First-principles data

Calculations on Cu$_{2}$GaSi (space group P4/mmm, #123) with DFT-LDA yield an electronic density of states near the Fermi level (within about 0.2 eV) of 0.323 states/eV per atom. With OFR2, we obtain for Y$_{3}$AlN (space group Pm-3m, #221) an electronic density of states near the Fermi level (within about 0.2 eV) of 0.399 states/eV per atom.